crystal & space group & case & theory & largest lasting moment of a d shell in the paramagnet [μB] & largest instantaneous moment of a d shell [μB] & mass enhancement of the quasiparticles \\
\hline
MgCoGe & P4/nmm, #129 & - & PBEsol+DMFT & 0.164 & 1.371 & 1.288 \\
Nb$_2$ZnCl$_6$ & C2/m, #12 & lattice fixed to that of Nb$_2$CdCl$_6$ & PBEsol+DMFT & 0.260 & 1.606 & 1.384 \\